Simulation summary

Compound  Space group  Case  Theory  Remark  Result
Ca₂YAu₂AgIn₃  Cm, #8  -  MS-B86bl  -  density of states within about 0.4 eV of the Fermi energy 0.487 states/eV per atom
RuPt₄NiGe₄  Amm2, #38  neutral C at an interstitial site, supercell size: 30 atoms  HSE06  -  density of states within about 0.4 eV of the Fermi energy 0.353 states/eV per atom
Ta₂W₂S₇Te  P1, #1  neutral Ta vacancy (4-fold site), supercell size: 24 atoms  HSE06+D3(BJ)  -  density of states within about 0.4 eV of the Fermi energy 0.271 states/eV per atom
Ag₄GeSb₃Te₈  R-3m, #166  -  r²SCAN  -  density of states within about 0.4 eV of the Fermi energy 0.264 states/eV per atom
NiAl₇  Fm-3m, #225  Si-on-Al substitution (next to 12 Al), 1 out of 28  HSE12s  -  density of states within about 0.4 eV of the Fermi energy 0.346 states/eV per atom
Zr₈Ge₂C₃N₃  P-3m1, #164  neutral Ge vacancy, supercell size: 48 atoms  r2SCAN+SOC  -  density of states within about 0.4 eV of the Fermi energy 0.313 states/eV per atom
Fe₄Pt₅Ni₄  P-1, #2  -  r²SCAN  -  density of states within about 0.4 eV of the Fermi energy 0.652 states/eV per atom; spin polarization near the Fermi level -57.52 %; largest local spin magnetic moment μ_spin 3.346 μ_B
Hf₄ZrBN₄  I4/m, #87  -  SCAN+rVV10  -  density of states within about 0.4 eV of the Fermi energy 0.236 states/eV per atom
HfTiC₂  R3m, #160  -  r2SCAN+rVV10  -  density of states within about 0.4 eV of the Fermi energy 0.139 states/eV per atom
Pt₆Ni₅Al  C2/m, #12  Ir-on-Pt substitution (next to 1 Al, 7 Ni and 4 Pt), 16.7% Ir-doped  r2SCAN+rVV10  -  density of states within about 0.4 eV of the Fermi energy 0.918 states/eV per atom; spin polarization near the Fermi level -45.38 %; M_tot per cell 6.226 μ_B; largest local spin magnetic moment μ_spin 0.976 μ_B
Ir2Ni4In2C  P4/mmm  neutral C vacancy, 36-atom cell  HSE06  -  density of states within about 0.4 eV of the Fermi energy 0.359 states/eV per atom
BaSn₂Ge₂  I4/mmm, #139  neutral C at an interstitial site, supercell size: 25 atoms  r²SCAN  doubtful  density of states within about 0.4 eV of the Fermi energy 0.359 states/eV per atom